We ran GGA-PBEsol on FeCoC₂O₆ in R3̄, #148 (-2.4% isotropic strain within the (0001) plane) and found that its total magnetic moment per atom is 0.70 μB per atom. We ran r2SCAN meta-GGA on Mg3Mn2O6 in R-3c and found that its total magnetic moment per atom is 0.18 μB per atom.